1. BeO7S2 (P-421m, No. 113): r2SCAN+rVV10 volume per atom 11.6 Å^3/atom
2. Li3Mn4O8 (C2/m, No. 12): r2SCAN+U volume per atom 9.6 Å^3/atom